First-principles data

Within r2SCAN+rVV10, B1 sodium hydride(100) surface (against: Si) is found to have a VBM depth below vacuum (semi-local functional) of 4.59 eV and a χ (semilocal DFT) of 0.20 eV. HgMg2Te3(001) surface [Pnnm] was studied in r2SCAN+rVV10, where its VBM depth below vacuum (semi-local functional) equals 5.60 eV and its χ (semilocal DFT) equals 4.04 eV.